Simulation summary

trigonal Rh₃Ge₂ in P3̄m1, #164, tin substitutional on germanium (Sn_{Ge}), 1 in 12 by HSE06 (remark: doubtful) -> electronic density of states near the Fermi level (within about 0.4 eV) 0.246 states/eV per atom
CaPd2Ag4 in I4/mmm, neutral Pd vacancy, 28-atom cell by r²SCAN -> electronic density of states near the Fermi level (within about 0.4 eV) 0.312 states/eV per atom
tetragonal Pd₂Ni₂GeTi in P4mm, #99 by optPBE-vdW (remark: doubtful: the average over energy may be far from the value at the Fermi level itself, and can even change the other way) -> electronic density of states near the Fermi level (within about 0.4 eV) 0.590 states/eV per atom
beta-Ti₃Au in Pm3̄n, #223, tungsten substitutional on gold (W_{Au}), 25% W by HSE06 -> electronic density of states near the Fermi level (within about 0.4 eV) 0.898 states/eV per atom
tetragonal Ag₂Al in P4/nmm, #129, copper substitutional on silver (Cu_{Ag}) (next to 12 Ag), 1 in 16 by r²SCAN+SOC (remark: doubtful) -> electronic density of states near the Fermi level (within about 0.4 eV) 0.353 states/eV per atom
tetragonal LaNiSb₂ in P4/nmm, #129, neutral native antimony interstitial (Sbᵢ), 32-atom cell by LDA -> electronic density of states near the Fermi level (within about 0.4 eV) 0.502 states/eV per atom
hexagonal SrMgCu₂ in P6₃/mmc, #194, neutral strontium vacancy (V_{Sr}), 32-atom cell by r²SCAN -> electronic density of states near the Fermi level (within about 0.4 eV) 0.444 states/eV per atom
Cu3AsSe4 in I-42m, Ru substituting for Cu (site 2 of 2), 1 in 12 by BLYP -> electronic density of states near the Fermi level (within about 0.4 eV) 0.417 states/eV per atom
WMnFeAl in F-43m, neutral Mn-on-W antisite, 32-atom cell by BEEF-vdW -> electronic density of states near the Fermi level (within about 0.4 eV) 0.650 states/eV per atom, near-E_F spin polarization 17.55 %, total spin moment m_s of the cell 1.489 Bohr magnetons, highest spin magnetic moment among all atomic sites 2.593 Bohr magnetons
orthorhombic Mn₅Ga₆ in Immm, #71 by r²SCAN+rVV10 -> electronic density of states near the Fermi level (within about 0.4 eV) 0.475 states/eV per atom, near-E_F spin polarization -25.47 %, highest spin magnetic moment among all atomic sites 3.441 Bohr magnetons
cubic Ba₂GaSn₆ in Fm3̄m, #225, aluminum substitutional on gallium (Al_{Ga}), 1 in 4 by SCAN+rVV10 -> electronic density of states near the Fermi level (within about 0.4 eV) 0.514 states/eV per atom
tetragonal Hf₃Si₂ in P4/mbm, #127, palladium substitutional on silicon (Pd_{Si}), 12.5% Pd by HSE06 -> electronic density of states near the Fermi level (within about 0.4 eV) 0.574 states/eV per atom